Simulation summary

According to DD-RSH-CAM, a substitutional zirconium impurity at the indium site in tetragonal InAlP2 (space group P-4m2) (remark: a lower state may be missing; a charge may not be stable; a further charge may be stable; this method missed its lab check) has a lowest stable charge state of -1 e.